Calculated properties

| Compound | System | Functional | Remark | Result |
|---|---|---|---|---|
| β-Si3N4 (0001) facet functionalized with NH2 at 6.0/nm² and NH at 6.0/nm² | Cl atom (bonded to 3 F, and to N of the surface) of intact adsorbed ClF3, surface coverage 0.67 nm⁻² | r2SCAN ΔSCF on r2SCAN+rVV10 geometries | not checked against measurements; at best metastable, as a reacted form is lower | initial-state component of the Cl 2p3/2 binding energy shift with respect to Cl coordinated by 3 F atoms in gaseous ClF3 -2.98 eV |
| clean (110) surface of molybdenum | Cl atom (in ClMo; bonded to Mo) of reacted MoCl5 (split into ClMo (on Mo) and 4 × Cl (on Mo)), surface coverage 0.89 nm⁻² | r2SCAN ΔSCF on r2SCAN+rVV10 geometries | not checked against measurements; other products may be lower | Cl 2p3/2 initial-state shift vs. H-bound Cl in HCl(g), adsorbate-free surface work function added -1.12 eV |
| clean Si(100)-p(2×2) with buckled dimers | Cl atom (bonded to In) of intact adsorbed InCl3, surface coverage 0.85 nm⁻² | r2SCAN ΔSCF on r2SCAN+rVV10 geometries | not checked against measurements; partly dissociated, with a bond stretched by over 18%; at best metastable, as a reacted form is lower | initial-state term of ΔE_B(Cl 2p3/2) relative to Cl attached to In in InCl3 gas -1.15 eV |
| bare α-Al2O3(0001) | Cl atom (bonded to O of the surface) of reacted Cl2 (split into Cl (on O) and Cl (on Al)), coverage 0.73 per nm² | r2SCAN ΔSCF on r2SCAN+rVV10 geometries | not checked against measurements; other products may be lower | Cl 2p3/2 initial-state shift vs Cl bound to Cl in gaseous Cl2 -0.45 eV |
| bare RuAl(110) surface | Cl atom (bonded to B) of intact adsorbed BCl3, surface coverage 1.00 nm⁻² | r2SCAN ΔSCF on r2SCAN+rVV10 geometries | not checked against measurements; at best metastable, as a reacted form is lower | Cl 2p3/2 initial-state shift vs. B-bound Cl in BCl3(g), adsorbate-free surface work function added 0.94 eV |
| La2O3(0001) (hexagonal phase, clean surface) | Cl atom (bonded to 3 La of the surface) of the adsorbed product of the step MoO2Cl2 → MoO2Cl* + Cl*, surface coverage 0.83 nm⁻² | r2SCAN ΔSCF on r2SCAN+rVV10 geometries | not checked against measurements; the product may have lower forms | initial-state term of ΔE_B(Cl 2p3/2) relative to Cl attached to Mo in MoO2Cl2 gas -2.22 eV |
| bare GaN(10-10) surface | Cl atom (in Cl2MoO2; bonded to Mo) of reacted MoO2Cl2 (split into ClMoO2 (on Ga and N) and Cl (on Ga)), surface coverage 1.01 nm⁻² | r2SCAN ΔSCF on r2SCAN+rVV10 geometries | not checked against measurements; other products may be lower | initial-state term of ΔE_B(Cl 2p3/2) relative to Cl attached to Mo in MoO2Cl2 gas -0.81 eV |